{"formula": "Σ9 (221)[1-10] symmetric tilt grain boundary in diamond-cubic C", "xc": "DFT (r2SCAN)", "closest C-C contact distance [Å]": 1.49}